Formula	System	Method	Remark	Result
monoclinic ZrO2	fluorine-gallium pair (F_O–Ga_Zr), +1 charge state, spin-1/2, at the O site with 3 Zr neighbors at an average distance of 2.09 Å, near-C1 symmetry	r2SCAN on HSE06 geometries	a lower, rearranged state exists	total spin population on the F atoms 0.00 electrons; total spin population on the Ga atoms -0.01 electrons; total spin population on the O atoms 1.04 electrons; total spin population on the Zr atoms -0.03 electrons
alpha-GaN	manganese-fluorine pair (Mn_Ga–F_i), q = -1, S = 2, approx. Cs point group	HSE	-	total spin population on the F atoms 0.01 electrons; total spin population on the Ga atoms 0.08 electrons; total spin population on the Mn atoms 3.78 electrons; total spin population on the N atoms 0.13 electrons
zircon (ZrSiO4)	fluorine-lanthanum pair (F_O–La_Zr), charge state +1, total spin 1/2, approximate point group C1	r2SCAN on HSE06 geometries	the defect's images may have set the spin's place	total spin population on the F atoms 0.00 electrons; total spin population on the La atoms 0.01 electrons; total spin population on the O atoms 1.03 electrons; total spin population on the Si atoms -0.01 electrons; total spin population on the Zr atoms -0.02 electrons
m-HfO2	fluorine-titanium pair (F_O–Ti_Hf), charge state -1, S = 1, O site with 3 Hf neighbors at 2.08 Å on average, approximate C1 symmetry	HSE	-	total spin population on the F atoms 0.04 electrons; total spin population on the Hf atoms 0.08 electrons; total spin population on the O atoms 0.23 electrons; total spin population on the Ti atoms 1.65 electrons